* glassy InGaZnO₄, Ga atom (bonded to 5 O; 3.43 Å from the defect) at an O vacancy holding two H (charge 0; as two H on metals; the missing O was bonded to 2 In, 1 Ga and 1 Zn; nearest metals Ga at 2.1 Å, In at 2.2 Å, Zn at 2.3 Å, In at 2.5 Å and Zn at 3.2 Å): HSE06 on r2SCAN geometries (remark: such values missed their lab check; a learned potential made the glass; the sign means little, as η is near 1) quadrupole coupling C_Q of ⁷¹Ga 14.1 MHz
* tetragonal zirconium dioxide, K interstitial (Kᵢ): r2SCAN with HSE06 band edges (remark: a lower state may be missing; the carriers may be the host's own; a further charge may be stable) highest stable charge 1 e, lowest stable charge 0.00 e
* a-SiO₂ with a surface OH coverage of 4.1 per nm², reaction O-H* + HfCp(NMe2)3 → O-Hf(C5H5)(NMe2)2* + HNMe2 (HfCp(NMe2)3 = (cyclopentadienyl)tris(dimethylamido)hafnium) at a full inhibitor layer of trimethoxy(propyl)silane (bound by Si(nPr)(OMe)3 + H* → SiC5H13O2* + CH4O; 2.8 per nm²), less one molecule per cell,, 1.45 nm² slab cell, gas phase at 10 Pa: transition-state theory on HSE06-D3(BJ)//r2SCAN+rVV10 (remark: not checked against measurements; from a constrained structure, not a true saddle; one patch of a glass that a learned potential made; the slab has a lower form; the top may be a constrained point on the way into the layer; with estimated vibrations) Arrhenius activation energy of the reaction from the adsorbed state (250 °C) 1.29 eV, log10 of the rate constant of the reaction from the adsorbed state in s⁻¹ (250 °C) -2.2, log10 of the reaction probability per collision (250 °C) -13.2
* a parallel bilayer of WSe2 with its upper layer shifted 1/6 of the cell's long diagonal from AbA AbA stacking, at +2% biaxial strain, sites lettered from the bottom, anions in capitals, AbA BcB is at 1/3: r2SCAN+rVV10 (remark: not checked against measurements) energy relative to AbA BcB stacking 47.06 meV per unit cell, interlayer spacing between the facing atomic planes 3.619 Å, electrostatic potential step (vacuum above minus below) -8.9 mV
* MeCpH adsorbed on Pt(111), MeCpH: 1-methylcyclopentadiene: optB88-vdW//rev-vdW-DF2 (remark: the same calculation in rev-vdW-DF2 missed its lab check on binding energies) harmonic free energy of adsorption at 10 Pa (200 °C) -0.83 eV, harmonic free energy of adsorption at 10 Pa (300 °C) -0.53 eV, harmonic free energy of adsorption at 10 Pa (400 °C) -0.22 eV
* bare, unpassivated (110) RuAl, F atom (bonded to C; one of 6 alike) of intact adsorbed hexafluorobutadiene, coverage 1.00 × 10¹⁴ cm⁻²: RPBE ΔSCF on r2SCAN+rVV10 geometries (remark: its lab check passed, but had no case like this; at best metastable, as a reacted form is lower) core-level F 1s binding energy (from the Fermi level, calibrated to one measured line) 685.92 eV
* adsorbed CO₂ on Co/Si-terminated CoSi₂(110): rev-vdW-DF2 (remark: this method missed its lab check) adsorption energy (negative if bound) -0.69 eV, formation energy (against H2O(g), CH4(g) and H2(g)) 1.30 eV
* aqueous cleavage of the Si-O bond of Si(OH)-O at a corner of the prism Si6O9, on the edge between its two triangles, whose other corners bear H (a cluster model of SiO2) by water, associative mechanism, in pure water, 3 extra water molecules treated explicitly: r2SCAN-D4/SMD//B3LYP-D4 (remark: this method missed its lab check) Gibbs energy barrier at 25 °C (largest rise from the reactants or any minimum reached first) 84.1 kJ/mol, log10 of the Eyring rate per bond in s⁻¹ (25 °C, in pure water) -1.9
* CuCl2(001), ligand transfer Cl* + Al(CH3)3 → CH3* + AlCl(CH3)2, which hands CH3 to a top Cu atom (originally bonded to 4 Cl), 1.67 nm² cell: HSE06-D3(BJ)//r2SCAN+rVV10 (remark: r2SCAN+rVV10 missed its lab check on barriers; a higher saddle may lie on the way; a lower magnetic state may exist; a lower path may exist; a spin crossing wasn't calculated; its electronic state is in doubt) activation barrier (from the adsorbed state) 1.27 eV, transition-state energy (relative to the separated reactants) 0.75 eV, reverse barrier (from the adsorbed products) 0.44 eV, overall barrier (largest rise from any state to a later one, desorption included) 1.27 eV
* the gas-phase reaction WCl4 + SiH4 → WHCl3 + SiH3Cl: r2SCAN-D4//PBE0-D3(BJ) (remark: not checked against measurements) reaction enthalpy at 298 K 28.8 kJ/mol
* [Cu(SO₄)₂(H₂O)₄]²⁻(aq), octahedral, doublet, ligand bound by 2 sulfuryl O; ligand, in any protonation state: sulfate: ωB97M-V/SMD//B3LYP-D4 with no outer waters Wiberg bond order from Cu to the ligand's sulfuryl O 0.22, lowest Wiberg bond order from Cu to water 0.06, highest Wiberg bond order from Cu to water 0.17
* gas-phase dissociative ionization e⁻ + AlCl2(NHMe) → AlCl(NHMe)⁺ + Cl + 2 e⁻: CCSD(T)//ωB97X-D3(BJ) (remark: not checked against measurements) thermochemical threshold energy at 0 K 12.29 eV
* SiFI adsorbate on a Ni/Si-terminated NiSi(010) slab (bulk axes b < a < c): RPBE//rev-vdW-DF2 (remark: the same calculation in rev-vdW-DF2 missed its lab check; some starts fell apart, so it may be short-lived) formation energy (against HF(g), SiH4(g), HI(g) and H2(g)) -2.45 eV
* bond-breaking attack by aqueous HF₂⁻, with NH₄⁺ present, on the Si–O bond of the low-k SiOCH model cluster Si(CH₃)(OH)₂–OSiH₃, 3 more waters included explicitly, 1 mol dm⁻³ etchant with its components already associated, proceeds associatively: LC-ωPBE-D3(BJ)/SMD//B3LYP-D4 (remark: this method missed its lab check) Gibbs energy barrier at 25 °C (largest rise from the reactants or any minimum reached first) 75.5 kJ/mol, log10 of the Eyring rate per bond in s⁻¹ (25 °C, 1 mol/L of preassociated etchant) -0.4
* HfSiO4 in I41/amd, N on O's site next to a vacancy of O, charge 0, spin 1/2, about Cs symmetry, nucleus: O with 1 Si at 1.63 Å and 2 Hf at 2.14 to 2.22 Å, 3.5 Å from the atom with the most spin, mean of 2 alike: HSE (remark: this charge is never the stable one) net p spin on the atom (in its PAW sphere) 0.011 electrons
* HfO₂:Sc (6.25 cat%) in the monoclinic P21/c phase with compensating V_O on 1.56% of sites, epitaxially strained to the (111) plane of the polar phase at -3% biaxial strain, in its own lowest-energy orientation, single Hf₃₀Sc₂O₆₃ SQS: r²SCAN (remark: not checked against measurements; the monoclinic phase is strongly distorted) mean static permittivity (at fixed strain) 19.1, static permittivity normal to the film (at fixed strain, with its long axis at about 55° to the film's normal, its twofold axis at about 55° to the film's normal and the normal within its acute angle) 18.5, mean optical permittivity 4.52, lowest principal static permittivity (at fixed strain) 14.8, middle principal static permittivity (at fixed strain) 18.9, highest principal static permittivity (at fixed strain) 23.6
* tetragonal KCu₂Se₂ in I4/mmm, at the r2SCAN equilibrium geometry: GGA-PBEsol ballistic conductance per area (across the (001) plane) 0.130 ×10¹⁵ S/m², ballistic conductance per area (across the (100) plane) 0.376 ×10¹⁵ S/m², ballistic conductance per area (across the (110) plane) 0.379 ×10¹⁵ S/m², ballistic conductance per area (across the (101) plane) 0.366 ×10¹⁵ S/m², ballistic conductance per area (across the (111) plane) 0.373 ×10¹⁵ S/m²
* NiSi2 in Fm-3m, free-standing 0.62 nm thick (111) film, 6 atomic layers, both faces Si-terminated and cut 0.78 Å above the next Ni layer, with 8 N atoms/nm² adsorbed in an ordered layer on the top face, 300 K, current along [10-1]: RPBE on rescaled r2SCAN geometries (remark: not checked against measurements) ballistic conductance per width (Fermi level shifted by -0.2 eV) 4.05 G₀/nm, ballistic conductance per width (Fermi level shifted by -0.1 eV) 3.76 G₀/nm, ballistic conductance per width (Fermi level shifted by +0.1 eV) 3.24 G₀/nm, ballistic conductance per width (Fermi level shifted by +0.2 eV) 3.06 G₀/nm
* neutral S atom interacting with a neutral Pd atom in vacuum, lowest potential curve found, separated-atom asymptote set to zero: scalar-relativistic PBE0 (remark: not checked against measurements) interaction energy (0.6 Å apart) 768.4 eV, interaction energy (0.7 Å apart) 466.9 eV, interaction energy (0.8 Å apart) 284.1 eV, interaction energy (0.9 Å apart) 169.2 eV, interaction energy (1 Å apart) 101.4 eV, interaction energy (1.1 Å apart) 61.65 eV
* cleavage of the Si-N bond in Si(NH₂)₃-NHSi(NH₂)₃ (a Si3N4 model cluster) by aqueous F⁻, associative attack at 1 molar etchant, with 3 more water molecules included explicitly: ωB97M-V/C-PCM//B3LYP-D4 (remark: this method missed its lab check; the change with temperature is unreliable; ωB97M-V's Si-N barriers are far below those from measured etch rates) log10 of the Eyring rate per bond in s⁻¹ (80 °C, 1 mol/L of etchant) -1.6
* cubic scandium trialuminide in Pm3̄m, L1_2 phase, under uniaxial tensile stress along [110]: r²SCAN true tensile stress (at 1% tensile strain) 1.89 GPa, true tensile stress (at 2.5% tensile strain) 4.36 GPa, true tensile stress (at 5% tensile strain) 7.37 GPa, true tensile stress (at 7.5% tensile strain) 9.01 GPa, true tensile stress (at 10% tensile strain) 9.51 GPa, true tensile stress (at 12.5% tensile strain) 10.3 GPa
* Ir(111), with a quarter layer of O in fcc hollows (2×2), surface Ir atom (bonded to 9 Ir, and to Al of the adsorbate; 1.3 Å below the adsorbate-free surface's top heavy atom) beside reacted AlMe2Cl (split into CH3AlCl (on Ir and O) and CH3 (on O)), coverage 0.98 per nm²: r2SCAN+rVV10 (remark: other products may be lower) shortest bond length Ir-Ir 2.63 Å, longest bond length Ir-Ir 2.81 Å, bond length Ir-Al (to the adsorbate) 2.45 Å
* SiO₂/Al(111) interface with fcc Al and a thin melt-quenched SiO₂ layer, 38 atoms/nm² layer, averaged over 2 samples, 111 Å² surface cell: r²SCAN (remark: a learned potential made the layer) mean Al-O bond length between added atoms and the substrate 1.83 Å, mean Al-Si bond length between added atoms and the substrate 2.51 Å
* Mo(110)-(2×1) with 0.5 ML of O in threefold hollow sites, C atom (bonded to O and Ru, and to 2 Mo of the surface) of intact adsorbed tricarbonyl(1,3-cyclohexadiene)ruthenium, coverage 0.89 × 10¹⁴ cm⁻²: PBEsol ΔSCF on r2SCAN+rVV10 geometries (remark: its lab check passed, but had no case like this; at best metastable, as a reacted form is lower) core-level C 1s binding energy (from the Fermi level, calibrated to one measured line) 285.54 eV